4H-SiC, titanium-on-silicon substitution (TiSi), polytype 4H, quasicubic silicon site, 1×10^20 charge-neutral defects per cm³, mean over all directions | PBEsol (partly with r²SCAN force constants) + T-matrix and Boltzmann transport (remark: the same calculation in r2SCAN missed its lab check; from a small supercell, whose images affect the defect strongly) | κ_L at 200 K: 391 W/m·K | κ_L at 400 K: 161 W/m·K | κ_L at 600 K: 106 W/m·K